First-principles data

According to transition-state theory on rev-vdW-DF2//r²SCAN+rVV10, the reaction HfCp(NMe2)3 → Hf(C5H5)(NMe2)2* + NMe2* (HfCp(NMe2)3 = (cyclopentadienyl)tris(dimethylamido)hafnium) at a full inhibitor layer of trichloro(propyl)silane (bound by Si(nPr)Cl3 → SiC3H7Cl2* + Cl*; 2.0 per nm²) on bare Cu(111) surface (A = 1.48 nm², P = 10 Pa) (remark: not checked against measurements; an unconfirmed saddle; the inhibitors move aside, over an unknown barrier; with estimated vibrations) has a log10 of the rate constant from the adsorbed state in s⁻¹ at 250 °C of -5.7.